First-principles data

Within DFT-r2SCAN, Ti3MoRu2 (Cmmm) is found to have a mass density of 8.259 g/cm3, a mean distance to the closest neighbouring atom of 2.655 Å, a lattice parameter along the a axis of 4.383 Å, a b-axis lattice constant of 13.21 Å, a c lattice constant of 3.067 Å and a mean radius of the first coordination shell around the titanium site of 2.765 Å. Within WC, Cr3N (P6_322) is found to have a DOS within ~0.2 eV of E_F of 0.956 states/eV per atom.